Calculated properties

## reaction HCl* + O* → OH* + Cl* on Co/Si-terminated CoSi₂(110)
RPBE//rev-vdW-DF2 results
remark: a lower minimum lies just before the saddle; the top lies below the separated reactants or products
barrier height from the separately adsorbed reactants: -0.07 eV